r2SCAN with a full core hole predicts that an O atom (neighbours Ga at 1.95 Å (which has 5 O), Zn at 1.98 Å (4 O), Zn at 2.10 Å (5 O), In at 2.37 Å (6 O)) in a-InGaZnO4 obtained at a quenching rate of 270 K ps⁻¹ (defect-free, quenched sample 4, 1 eV broadening, energy scale calibrated to ZnO's measured peak) (remark: such values missed their lab check; a learned potential made the glass) has an onset of the O K-edge absorption (where the cross-section reaches 0.25 Mb) of 532.12 eV, a centroid of the O K-edge absorption (over 528 to 548 eV) of 538.15 eV, a peak energy of the O K-edge absorption (1st of 3 peaks) of 533.6 eV, a peak energy of the O K-edge absorption (2nd of 3 peaks) of 536.7 eV and a peak energy of the O K-edge absorption (3rd of 3 peaks) of 540.5 eV.